Calculated properties

Calculations on Mg6SeTe5 in R3 (+3% biaxial strain in the (10-10) plane, other dimensions held) with r²SCAN yield a calculated band gap of 2.62 eV. With GGA-PBEsol, we obtain for GaP in P42/mnm a calculated band gap of 1.05 eV. Experimentally, GaP (F-43m) has a band gap of 2.24 eV (p-type). Calculations on orthorhombic Ta₂O₅ in Cmmm, no. 65 ((010) in-plane biaxial strain of +0.8%) with r²SCAN (remark: without LO-TO splitting) yield a highest zone-center phonon frequency of 857 cm⁻¹. With HSE, we obtain for CdSbAs in P3m1 a bulk modulus of 38 GPa.